First-principles data

When a C atom (in C8H17FeN2; bonded to 2 N and C) of the adsorbed product of the step O-H* + Fe(iPr-amd)2 → O-Fe(iPr-amd)* + HiPr-amd (iPr-amd = N,N'-diisopropylacetamidinato) on (101) surface of α-cristobalite SiO2 with a single-silanol density of 4.9 nm⁻² (coverage 0.61 per nm²) is calculated with PBEsol ΔSCF on r2SCAN+rVV10 geometries (remark: its lab check passed, but had no case like this; the product may have lower forms; less sure, as electrons probably drifted into a level that the hole pulls down), the core-level C 1s binding energy (from the vacuum level of the adsorbate-free surface, calibrated to one measured line) is 291.86 eV.